Computed values

r2SCAN+U gives V3K2CsF12 [P-1, No. 2] a magnetisation of 0.23 T.
r2SCAN+U predicts that U2CrNaO8 [Cmmm, No. 65] has a magnetisation of 0.23 T.
r2SCAN+U+rVV10 predicts that Ti2KCsBr8 [P-1, No. 2] has a magnetisation of 0.054 T.
DFT (r2SCAN) gives Li4Y3US8 [R-3m] a magnetisation of 0.11 T and a spin polarisation at Fermi level of 96 %.
DFT (r2SCAN) gives monoclinic Mo3Gd2O12 a magnetisation of 0.70 T.
DFT (r2SCAN) gives ZnRh3Ni4 [I4/mmm, No. 139] a magnetisation of 0.66 T and a spin polarisation at Fermi level of -67 %.
DFT (r2SCAN) gives InAuPdMn [F-43m, No. 216] a magnetisation of 0.75 T and a spin polarisation at Fermi level of -17 %.
r2SCAN+U predicts that MnZnCa2O5 [Cmc21, No. 36] has a magnetisation of 0.33 T.
DFT (r2SCAN) gives Y11Au4In9 [Cmmm] a magnetisation of 0.006 T and a spin polarisation at Fermi level of -3 %.
DFT (r2SCAN) gives Al2Cu5Fe [P4/mmm, No. 123] a magnetisation of 0.31 T and a spin polarisation at Fermi level of -15 %.
r2SCAN+rVV10 predicts that PbAg3Cl8 [Cm, No. 8] has a magnetisation of 0.082 T and a spin polarisation at Fermi level of -45 %.
DFT (r2SCAN) predicts that Al2AuIr2CrTi2 [P-4m2, No. 115] has a magnetisation of 0.11 T and a spin polarisation at Fermi level of -42 %.
DFT (r2SCAN) gives YbO2H [Pnma, No. 62] a magnetisation of 0.25 T.
DFT (r2SCAN) gives Zn3La5 [I4/mcm, No. 140] a magnetisation of 0.008 T and a spin polarisation at Fermi level of 3 %.
DFT (r2SCAN) gives IrNi2Sr [R3m, No. 160] a magnetisation of 0.12 T and a spin polarisation at Fermi level of -43 %.
DFT (r2SCAN) predicts that PaSc3S6 [P21/m, No. 11] has a magnetisation of 0.082 T and a spin polarisation at Fermi level of 53 %.
DFT (r2SCAN) predicts that Ag4La2Ca3 [P-3m1, No. 164] has a magnetisation of 0.045 T and a spin polarisation at Fermi level of 9 %.
r2SCAN+rVV10 gives NpInNaBr6 [P-31c, No. 163] a magnetisation of 0.11 T.
DFT (r2SCAN) predicts that Ni5Cu3 [Cmmm] has a magnetisation of 0.37 T and a spin polarisation at Fermi level of -55 %.
DFT (r2SCAN) gives CuRhNi2 [Pmmm, No. 47] a magnetisation of 0.57 T and a spin polarisation at Fermi level of -61 %.
r2SCAN+U gives Li2UBr6 [C2/m] a magnetisation of 0.086 T.
DFT (r2SCAN) gives AuPd4 [Immm, No. 71] a magnetisation of 0.19 T and a spin polarisation at Fermi level of -70 %.
r2SCAN+U gives UTl2NaCl6 [C2/m, No. 12] a magnetisation of 0.11 T.
DFT (r2SCAN) gives Ti2NbAuC [P4/mmm] a magnetisation of 0.15 T and a spin polarisation at Fermi level of 59 %.